PET-OMat-S (machine-learned potential) predicts that ZnNiP in I4/mmm, no. 139 has a volume of 13.3 Å³/atom.
LDA predicts that Hg2Zn4S3Se3 in P3m1 (-1% uniaxial strain along [0001]) has a volume of 21.9 Å³/atom.
BEEF-vdW predicts that Sn$_2$TaSe$_4$Te$_2$ in P3m1, no. 156 has a volume of 29.2 Å³/atom.
PET-OMat-S (machine-learned potential) gives BaAu$_2$O$_2$ in I4$_1$/amd, no. 141 a volume of 19.7 Å³/atom.